Computed values

Al + Tc system (two neutral atoms in free space), energetically lowest electronic state obtained
functional: scalar-relativistic r²SCAN
energy of the next electron configuration found above the lowest (1.1 Å apart): 0.55 eV
energy of the next electron configuration found above the lowest (1.2 Å apart): 0.31 eV
energy of the next electron configuration found above the lowest (1.3 Å apart): 0.92 eV
energy of the next electron configuration found above the lowest (1.4 Å apart): 0.33 eV
energy of the next electron configuration found above the lowest (1.5 Å apart): 0.06 eV
energy of the next electron configuration found above the lowest (1.6 Å apart): 0.10 eV

the aqueous cleavage of the Ge-H bond of GeH(SiH3)F-H (a cluster model of SiGe) by HF2⁻, 3 further explicit waters, etchant at 1 mol/L, associative path
functional: ωB97M-V/SMD//B3LYP-D4
remark: this method missed its lab check
electronic energy of the reactant complex relative to the separated reactants: -35.5 kJ/mol
electronic energy of the intermediate relative to the separated reactants (adduct): -38.6 kJ/mol
electronic energy of the second transition state relative to the separated reactants (Ge-H breaks and H transfer): 65.8 kJ/mol
electronic energy of the product complex relative to the separated reactants: -54.2 kJ/mol